Calculated properties

Calculations on an O atom (bonded to 2 In and 1 Ga; 3.46 Å from the defect) at an O vacancy (charge 0; the missing O was bonded to 1 In and 2 Ga; nearest metals Ga at 1.6 Å, Ga at 1.9 Å, In at 2.0 Å, Ga at 3.2 Å and In at 3.2 Å) in amorphous In-Ga oxide (In:Ga = 3:1) with r²SCAN (remark: not checked against measurements; a learned potential made the glass; with the core hole its sign may differ) yield an initial-state contribution to the O 1s binding energy shift from the average over O atoms in the defect-free film of -0.12 eV and an O 1s binding energy shift without final-state effects, relative to the same atom in the absence of the defect of -0.03 eV.
With PBEsol on r²SCAN+rVV10 geometries, we obtain for Be-substituted rocksalt MgO (1 Be_Mg per 16-f.u. cell) ((001) film clamped to the lattice of NbN, space group Cm, pseudocubic axes a ≤ b) (remark: this method missed its lab check) a clamped-ion permittivity ε∞,a of 3.31, an ε∞ along b of 3.31 and an optical permittivity ε∞ along c of 3.14.